Within r²SCAN, N in place of O in a stack of (001) monoclinic HfO₂ between (111) TiN electrodes (interface 1, m-HfO₂ side, 8.4 Å from the electrode's surface plane, site bonded to 3 Hf, 6.3×10¹³ /cm²) (remark: one site in one model; not checked against measurements) is found to have a formation energy with E_F at the electrode Fermi level, relative to N₂ and O₂ molecules of 3.12 eV.

Within r²SCAN, C on O's site in a stack of amorphous HfO2 between Ru(0001) electrodes (9.2 Å from the electrode's outer plane at interface 1, in the amorphous HfO2, at a site bonded to 3 Hf, 10.5×10¹³ per cm²) (remark: one site in one model; includes a wider rearrangement of the stack; a lone defect's would differ; not checked against measurements) is found to have an E_form at the electrode E_F vs. graphite and molecular O₂ of 7.01 eV.

H interstitial in a Mo(110)/monoclinic HfO₂(010)/Mo(110) stack (inside the monoclinic HfO₂ film, 7.6 Å off the outer plane of electrode atoms at interface no. 1, 9.4×10¹³ defects per square centimeter) was studied in HSE (remark: one site in one model; only one void was searched; not checked against measurements), where its defect formation energy at the electrode Fermi level, referenced to H₂ molecules equals 1.25 eV.

substitutional La_Ta in the a-SiO₂-based stack between TaN(001) electrodes, O excess 4.0 nm⁻² (interface 1, electrode-side interfacial plane, coordination 5 N + 1 O, 8.0×10^13 cm^-2) was studied in HSE (remark: one site in one model; includes another atom's leaving its site; a hybrid's energy for a metal is a doubtful reference; not checked against measurements), where its formation energy at the electrode's Fermi level (against double hcp La and bcc Ta) equals -2.67 eV.

La substituting for Si in a stack of a-HfO₂ and a-SiO₂ between TiN(001) electrodes, with 1.7 extra O per nm² (3.5 Å from the electrode's outer plane at interface 2 (with the amorphous SiO2), in the amorphous SiO2, at a site bonded to 4 O, 8.6×10¹³ per cm²) was studied in LAK (remark: one site in one model; the defect moves or rebonds away from this site; includes another atom's leaving its site; not checked against measurements), where its formation energy at the electrode's Fermi level (against double hcp La and Si) equals -1.79 eV.